DFT results

the aqueous conversion of [BaF(OH)(H2O)7] (distorted tricapped trigonal prismatic, singlet) to [BaF(OH)(H2O)6] (square antiprismatic, singlet) (H₂O(l) used to balance the equation) was studied in LC-ωPBE-D3(BJ)/SMD//B3LYP-D4 with no outer waters (remark: not checked against measurements), where its ΔG°(25 °C) equals -21.5 kJ/mol. the aqueous conversion of [CoF3(H2O)2]⁻ (trigonal bipyramidal, quartet) to [CoF3(H2O)]⁻ (tetrahedral, quartet) (H₂O(l) used to balance the equation) was studied in r²SCAN-D4/SMD//B3LYP-D4 with no outer waters (remark: not checked against measurements), where its ΔG°(25 °C) equals -5.1 kJ/mol. Within PBE0-D3(BJ)/SMD//B3LYP-D4 with no outer waters, the aqueous conversion of [Cu(C4H5NO4)(H2O)]⁻ (distorted T-shaped, singlet, ligand bound by 1 amine N and 1 carboxyl O) to [Cu(C4H5NO4)]⁻ (T-shaped, singlet, ligand bound by 1 amine N and 2 carboxyl O) (balanced by liquid water; ligand, in any protonation state: iminodiacetate) (remark: not checked against measurements) is found to have a ΔG°(25 °C) of -0.1 kJ/mol. Within PBE0-D3(BJ)/SMD//B3LYP-D4 with no outer waters, the aqueous conversion of [Ba(C6H5O7)(H2O)5]⁻ (distorted dodecahedral, singlet, ligand bound by 1 alcohol OH and 2 carboxyl O, protonated at coordinated alcohol O) to [Ba(C6H5O7)(H2O)7]⁻ (capped square antiprismatic, singlet, ligand bound by 2 carboxyl O, protonated at alcohol O) (balanced by liquid water; ligand, in any protonation state: citrate) (remark: not checked against measurements) is found to have a ΔG°(25 °C) of 29.8 kJ/mol.